DFT results

Task: estimate the r²SCAN+rVV10 result for a V(Ti)^× center (site 3 of 3) in Ti4Ni2P3 [Amm2, No. 38] (36-atom cell, μi = μi(pure element)).
Answer: formation energy 2.91 eV